Calculations on SiH2(NHtBu)2 adsorbed on bare Cu(111) (molecularly adsorbed at 0.67 per nm²) with rev-vdW-DF2 yield a shortest bond from adsorbate Si to surface Cu of 2.39 Å.